Computed values

1. tetragonal Y₂Ir₃PdGa₄ (P4̄m2, #115), neutral antisite palladium on the iridium sublattice (PdIr) (4-fold site), simulation box of 30 atoms: r²SCAN average outward relaxation of the first-neighbor shell around the defect 0.029 Å, maximum atomic displacement in the host lattice 0.070 Å
2. orthorhombic NbRh (Pmma, #51), titanium-for-niobium substitution (TiNb) (site 2 of 2), substitution level 1/12: r²SCAN+SOC (remark: doubtful: the cells may differ in a second way, such as a distortion that only some of them made, so their differences needn't come from the stated change) electronic density of states near the Fermi level (within about 0.4 eV) 0.678 states/eV per atom
3. monoclinic La₂Fe₂Al₂C (010) surface (C2/m, #12), 8.4 Å thin film: r²SCAN+rVV10 electronic density of states near the Fermi level (within about 0.2 eV) 0.863 states/eV per atom
4. KSnH (P-1), In substituting for Sn, 1 in 12: vdW-DF-cx net spin magnetic moment per cell 1 Bohr magnetons, maximum spin magnetic moment on a single atom 0.301 Bohr magnetons
5. monoclinic Hf₃TiS₂Se₆ (C2, #5): r²SCAN+D3(BJ) mh* (harmonic average over directions) 0.274 m_e
6. tetragonal Cu₂ZnAsS₄ (I4̄2m, #121), tellurium-for-sulfur substitution (TeS), substitution level 1/16: HSE06 (remark: doubtful: the cells may differ in a second way, such as a distortion that only some of them made, so their differences needn't come from the stated change) substitutional energy 0.53 eV
7. tetragonal AuAsO₄ (I4̄, #82): PBEsol (remark: doubtful) mh* (harmonic average over directions) 3.644 m_e
8. Sr2Cu3Ga4Ge (P-4m2), Sn substituting for Ge, 1 in 4: r²SCAN lattice parameter along the a axis 4.250 Å, unit-cell edge length c 10.70 Å, ⟨dNN⟩ (dopant site, 4-fold coordination) 2.709 Å, ΔV_atom/V_atom 1.080 %
9. trigonal Bi₃Te₂S (P3̄m1, #164), selenium-for-tellurium substitution (SeTe) (3-fold site), substitution level 1/16: LDA computed highest occupied to lowest unoccupied eigenvalue gap 0.000 eV
10. Nb₂WMo, (110)-oriented film, approximately 9 Å thick, with Ta on the outermost Mo sites: PBEsol vacuum work function 4.72 eV
11. HfNiGe (P63mc), (10-10) surface, 7.0 Å film: r²SCAN electronic density of states near the Fermi level (within about 0.2 eV) 0.711 states/eV per atom
12. tetragonal LaSc₂Al₃ (P4/mmm, #123): r²SCAN+SOC computed VBM–CBM gap 0.00 eV
13. tetragonal Nb₂CuSn (P4/mmm, #123), neutral vacant niobium site (VNb), 32-atom host supercell, chemical potentials taken from the elemental phases: HSE06 (remark: doubtful: it includes the strain energy of another functional's geometry) E_f 1.71 eV
14. hexagonal WNi₇ (P6̄m2, #187), manganese-for-nickel substitution (MnNi) (site 3 of 3), substitution level 1/21: PET-OMat-S (machine-learned potential) substitutional energy 0.13 eV
15. triclinic MnGa₂S₂Se₂ (P1, #1), tin-for-gallium substitution (SnGa) (site 2 of 2), substitution level 1/10: PBEsol computed highest occupied to lowest unoccupied eigenvalue gap 0.400 eV
16. orthorhombic vanadium disulfide (Cmce, #64), free-standing 2D crystal, thickness of 4 layers: rev-vdW-DF2 total magnetic moment per atom 0.25 μB/atom